DFT results

compound; symmetry; theory; theoretical band gap [eV]
InGa2; I4/mmm; HSE12s; 0.0
monoclinic Ag2SiS3; P2_1/c, no. 14; M06-2X; 5.3